DFT results

rhombohedral Bi [R-3m], (11-20) surface, 4.6 Å film
functional: GGA-PBE
γ$_{surf}$: 0.23 J/m2
observed: Bi (phase not stated): mean surface energy 0.501 J/m² (509 to 518 K)

barium tantalum oxide (BaTa$_2$O$_6$) [Pbam], (100) surface plane, 9.1 Å thick
functional: SevenNet-l3i5 (machine-learned potential)
γ$_{surf}$: 0.74 J/m2

beta-HgS [F$\bar{4}$3m], (110) surface plane, 8.4 Å thick
functional: GGA-PBEsol
γ$_{surf}$: 0.22 J/m2

C11b WSi$_2$, (101) surface plane, 12.0 Å thick
functional: GGA-PBEsol
remark: doubtful: it includes the strain energy of another functional's geometry
γ$_{surf}$: 2.45 J/m2

PtNiGeSi [Pmc2$_1$], (010) surface plane, 11.8 Å thick
functional: LDA
remark: doubtful: it includes the strain energy of another functional's geometry
γ$_{surf}$: 2.24 J/m2

copper zinc selenide (CuZnSe$_2$) [R3m], (11$\bar{2}$0) surface plane, 5.9 Å thick
functional: SevenNet-0 (machine-learned potential)
γ$_{surf}$: 0.34 J/m2

rock-salt BaSe [Fm-3m], (001) surface, 6.7 Å film
functional: r²SCAN
γ$_{surf}$: 0.33 J/m2

Fe$_3$Co$_3$NiPd$_2$ intermetallic [P31m], (10$\bar{1}$0) surface plane, 15.4 Å thick
functional: GGA-PBEsol
remark: doubtful
γ$_{surf}$: 2.20 J/m2

cesium indium telluride (CsInTe$_3$) [P2$_1$/c], (010) surface plane, 19.9 Å thick
functional: GGA-PBE
remark: doubtful: it includes the strain energy of another functional's geometry
γ$_{surf}$: 0.06 J/m2

MgTe [Fm-3m], (001) surface, 17.9 Å film
functional: PBE+D3
remark: doubtful: it includes the strain energy of another functional's geometry
γ$_{surf}$: 0.44 J/m2

aluminum gallium arsenide (Al$_2$GaAs$_3$) [Imm2], (010) surface plane, 18.3 Å thick
functional: GGA-PBE
γ$_{surf}$: 0.74 J/m2

2H-GaP, (10$\bar{1}$0) surface plane, 13.4 Å thick
functional: LDA
remark: doubtful: it includes the strain energy of another functional's geometry
γ$_{surf}$: 0.88 J/m2
observed: GaP (F-43m): surface energy 2 J/m² (single crystal, (111) face, indentation bend fracture)

C49 TiSi2 [Cmcm], (001) surface, 3.6 Å film
functional: GGA-PBEsol
γ$_{surf}$: 2.04 J/m2

ordered GeS$_{0.5}$Te$_{0.5}$ [Cm], (010) surface plane, 4.0 Å thick
functional: GGA-PBEsol
remark: doubtful: it includes the strain energy of another functional's geometry
γ$_{surf}$: 0.28 J/m2

CuPt-ordered InAs$_{0.5}$Sb$_{0.5}$ [R3m], (11$\bar{2}$0) surface plane, 8.9 Å thick
functional: SevenNet-0 (machine-learned potential)
γ$_{surf}$: 0.33 J/m2

Rh$_2$CoNi$_2$Al$_5$ intermetallic [C2/m], (100) surface plane, 17.6 Å thick
functional: PW91
remark: doubtful: it includes the strain energy of another functional's geometry
γ$_{surf}$: 1.88 J/m2